1. CrNb3Se6 (P1): r²SCAN volume 21.0 Å³/atom
2. Ca2Pd3AlSi4 (P-4m2): r²SCAN calculated bandgap energy 0.00 eV
3. Y2Ni3Si (P6_3/mmc): r²SCAN free-carrier plasma energy without interband screening 3.06 eV, minimum unscreened plasma energy over polarizations 2.52 eV, lowest plasmon energy ħω_pl 15.68 eV, total solar absorptance of an opaque surface 42 %, daylight transmission at 10 nm thickness 21 %, spectral width of the indefinite-permittivity range 0.00 eV
4. Zr2PdPt5 (Pbam): r²SCAN imaginary dielectric function ε_2 (interband only) at 3 eV 31, imaginary dielectric function ε_2 (interband only) at 5 eV 9.5
5. La2Cu3Si (Fmmm): r²SCAN formation energy from the elements -0.39 eV atom⁻¹
6. CuCoZrS4 (Imma): r²SCAN per-atom electron population of the occupied Cu(3d) states 9.7, normalized first moment of the occupied Cu 3d projected density of states about the VBM -2.13 eV, per-atom electron population of the occupied Co(3d) states 7.6, normalized first moment of the occupied Co 3d projected density of states about the VBM -1.99 eV, per-atom electron population of the occupied Zr(4d) states 2.6, per-atom electron population of the occupied S(3p) states 4.7
7. CrTi3S6 (R-3): r²SCAN electronic DOS at the Fermi energy 0.42 per eV per atom
8. CsNb4Br11 (Pmma): r²SCAN+rVV10 zz component of the Cs electric-field-gradient tensor in its principal axis system -1.18 ×10²¹ V/m², asymmetry parameter of the electric field gradient at Cs 0.90, magnitude of the Cs quadrupole coupling constant 0.098 MHz, highest zero-field quadrupole resonance frequency of the Cs nuclei 0.019 MHz